With PBEsol, we obtain for cubic ScNbCo₄ (space group F-43m, #216) a formation energy of -0.3 eV/atom. With r2SCAN+rVV10, we obtain for trigonal CaMg₂Mn₆P₆ (space group P-3m1, #164) a formation energy of -0.8 eV/atom. With r2SCAN, we obtain for orthorhombic Li₂SiSe₃ (space group Cmc2₁, #36) a formation energy of -1.0 eV/atom. With r2SCAN, we obtain for rhombohedral NiMnS₂ (space group R-3m, #166) a formation energy of -0.8 eV/atom. Calculations on Hf2S3 (space group C2/m) with r2SCAN yield a formation energy of -1.8 eV/atom. Calculations on triclinic Cs₃SbS₂F₄ (space group P-1, #2) with r2SCAN+rVV10 yield a formation energy of -2.2 eV/atom. With r2SCAN, we obtain for rhombohedral ZnNi₃Fe₂O₈ (space group R-3m, #166) a formation energy of -1.4 eV/atom. Calculations on alpha-Ca with r2SCAN yield a formation energy of 0.0 eV/atom. With r2SCANh, we obtain for orthorhombic ScAl₂P₃ (space group Cmc2₁, #36) a formation energy of -0.9 eV/atom. With r2SCAN, we obtain for triclinic AgMn(SeO₃)₂ (space group P-1, #2) a formation energy of -1.0 eV/atom. With r2SCAN+rVV10, we obtain for monoclinic PdRhS₂I₂ (space group C2/m, #12) a formation energy of -0.4 eV/atom. Calculations on tetragonal LiVAs (space group P4/nmm, #129) with r2SCAN yield a formation energy of -0.7 eV/atom. Calculations on rhombohedral NaZn₄Bi₃ (space group R-3m, #166) with PBE yield a formation energy of 0.0 eV/atom. Calculations on tetragonal ThOs₂Ge₂ (space group P4/nmm, #129) with r2SCAN yield a formation energy of -0.4 eV/atom. Calculations on tetragonal Cs₂HgS₂ (space group I4/mmm, #139) with PBE yield a formation energy of -0.9 eV/atom. Calculations on monoclinic Y₃Sc₅O₁₂ (space group Pm, #6) with r2SCAN yield a formation energy of -3.8 eV/atom. With r2SCAN+U, we obtain for tetragonal BaNd₂FeO₅ (space group I4/mcm, #140) a formation energy of -3.0 eV/atom. Calculations on monoclinic MgHAsO₄ (space group Pm, #6) with r2SCAN yield a formation energy of -1.7 eV/atom. Calculations on NaAlTiO4 (space group P-6) with r2SCAN yield a formation energy of -3.0 eV/atom. With r2SCAN, we obtain for MgRu2O6 (space group P42/mnm) a formation energy of -1.5 eV/atom. With r2SCAN+rVV10, we obtain for hexagonal Y₂PdSb₂ (space group P6₃mc, #186) a formation energy of -1.3 eV/atom. Calculations on α-HfNBr with r2SCAN+rVV10 yield a formation energy of -1.9 eV/atom. Calculations on Rh4PbBiSb2 (space group Pm) (no spin) with r2SCAN yield a formation energy of -0.4 eV/atom. Calculations on HgFeI4 (space group I-4) with r2SCAN+U+rVV10 yield a formation energy of -0.4 eV/atom.